DFT results

Formula & Space group & Method & Cell volume per atom [Å³ per atom] \\
\hline
MoHfBa2O6 & P4/mmm, no. 123 & DFT (r2SCAN) & 14.0 \\
CuKCl2F & I4/mcm, no. 140 & DFT (r2SCAN) & 20.1 \\